Computed values

InGa3Al4As8 (space group Pm), neutral As vacancy (site 7 of 8), 64-atom cell, from the pure elements / r²SCAN+D4 (remark: doubtful: it includes the strain energy of another functional's geometry) / defect formation enthalpy ΔH$_{f}$ 3.62 eV
Sn$_{4}$Ge$_{9}$Si$_{3}$ (space group P1, triclinic), neutral vacancy on the germanium sublattice (VGe) (site 3 of 9), supercell size: 32 atoms, reference: pure elements / DFT (PBEsol) (remark: doubtful) / defect formation enthalpy ΔH$_{f}$ 1.34 eV
Ba$_{3}$Ti$_{2}$PbO$_{9}$ (space group Amm2, orthorhombic), neutral vacancy on the barium sublattice (VBa) (site 2 of 2), supercell size: 30 atoms, reference: pure elements / r²SCAN+rVV10 / defect formation enthalpy ΔH$_{f}$ 10.51 eV
CaRuIrSi$_{2}$ (space group I$\bar{4}$m2, tetragonal), neutral vacancy on the iridium sublattice (VIr), supercell size: 25 atoms, reference: pure elements / rev-vdW-DF2 (remark: doubtful: it includes the strain energy of another functional's geometry) / defect formation enthalpy ΔH$_{f}$ 2.85 eV